amorphous MgAl2O4 network, one Ar atom by r²SCAN on r²SCAN+rVV10 geometries (remark: not checked against measurements; a learned potential made the glass) → solution energy E_sol at the lowest-energy site (gas-phase reference, negative = bound, median over 5 simulation cells) 1.68 eV
amorphous HfAl2O5 network, one triplet O2 molecule by rev-vdW-DF2 on r²SCAN+rVV10 geometries (remark: not checked against measurements; a learned potential made the glass; the search can miss sites where the gas takes an electron or reacts; in some cells the gas is partly an ion, which semilocal DFT favours, or some of the gas's spin passes to the glass) → solution energy E_sol at the lowest-energy site (gas-phase reference, negative = bound, median over 5 simulation cells) 0.75 eV